Calculated properties

Crystal  Symmetry  Case  Theory  Remark  Zr-91 spin-dipolar hyperfine constant A_dip (A∥ = A_iso + 2A_dip) [MHz]
monoclinic ZrO2  P21/c  Te on O's site, charge +1, spin 1/2, on the O site with 3 Zr at a mean 2.09 Å, about C1 symmetry, nucleus: Zr with 6 O at 2.04 to 2.31 Å and 1 Te at 2.71 Å, 2.71 Å from the atom with the most spin  DFT-HSE06  this charge is never the stable one; the isotropic part lacks core polarization  -13.8
low quartz (silica)  -  zirconium–copper complex (Zr_Si–Cu_i), charge +2, spin 1/2, about C1 symmetry, nucleus: Zr with 4 O at 1.88 to 2.06 Å, part of the defect, 3.0 Å from the atom with the most spin  DFT-HSE06  hardly checked against measurements for such a metal; the isotropic part lacks core polarization  -0.38
ordered Hf0.5Zr0.5O2  Pc, no. 7  strontium–tungsten complex (SrHf–WHf), polar orthorhombic phase, Hf and Zr in alternate (001) planes, charge +1, spin 1/2, about C1 symmetry, nucleus: Zr with 7 O at 2.03 to 2.29 Å, 4.02 Å from the atom with the most spin  r²SCAN on HSE06 geometries  this charge is never the stable one; the isotropic part lacks core polarization; in a test radical the isotropic part was over 25% off the all-electron value  -5.41
wurtzite aluminum nitride  -  beryllium–zirconium complex (BeAl–ZrAl), charge +1, spin 1/2, about C1 symmetry, nucleus: Zr with 5 N at 2.02 to 2.90 Å, part of the defect, 3.79 Å from the atom with the most spin  r²SCAN on HSE06 geometries  the isotropic part lacks core polarization; in a test radical the isotropic part was over 25% off the all-electron value  -0.24
α-Al2O3  R-3c  Ca on Al's site next to Zr on Al's site, charge -1, spin 1/2, about C3 symmetry, nucleus: Zr with 6 O at 2.07 to 2.14 Å, part of the defect and with the most spin  PBEsol on HSE06 geometries  hardly checked against measurements for such a metal; the orbital term is left out, and may be large; the isotropic part lacks core polarization  -21.8
cubic Y2O3  Ia-3  F on O's site next to Zr on Y's site, charge +1, spin 1/2, on the Y site with 6 O at a mean 2.28 Å, about C1 symmetry, nucleus: Zr with 5 O at 2.06 to 2.25 Å, part of the defect and with the most spin  DFT-HSE06  hardly checked against measurements for such a metal; the orbital term is left out, and may be large; the isotropic part lacks core polarization  -8.21
bixbyite indium oxide  Ia-3, no. 206  zirconium–vacancy complex (ZrIn–VIn), charge -1, spin 1/2, on the In site with 6 O at a mean 2.18 Å and the In site with 6 O at a mean 2.19 Å, about C1 symmetry, nucleus: Zr with 6 O at 1.97 to 2.26 Å, part of the defect, 5.37 Å from the atom with the most spin  r²SCAN on HSE06 geometries  this charge is never the stable one; the isotropic part lacks core polarization; in a test radical the isotropic part was over 25% off the all-electron value  -0.04
hexagonal La2O3  P-3m1  F on O's site next to Zr on La's site, charge -1, spin 1/2, on the O site with 6 La at a mean 2.73 Å, about C1 symmetry, nucleus: Zr with 5 O at 2.05 to 2.20 Å, part of the defect, 4.22 Å from the atom with the most spin  r²SCAN on HSE06 geometries  the cell is far too small for this state; the isotropic part lacks core polarization; in a test radical the isotropic part was over 25% off the all-electron value  -1.26
zircon (ZrSiO4)  -  fluorine–phosphorus complex (FO–PSi), charge -1, spin 1/2, about C1 symmetry, nucleus: Zr with 1 F at 2.10 Å and 7 O at 2.17 to 2.33 Å, 3.47 Å from the atom with the most spin  r²SCAN on HSE06 geometries  hardly checked against measurements for such a metal; this charge is never the stable one; the orbital term is left out, and may be large; the isotropic part lacks core polarization; in a test radical the isotropic part was over 25% off the all-electron value  -8.39
monoclinic HfO2  P21/c  Ta on Hf's site next to Zr on Hf's site, charge -1, spin 1, about C1 symmetry, nucleus: Zr with 7 O at 2.06 to 2.29 Å, part of the defect, 3.33 Å from the atom with the most spin  DFT-HSE06  hardly checked against measurements for such a metal; the isotropic part lacks core polarization  0.89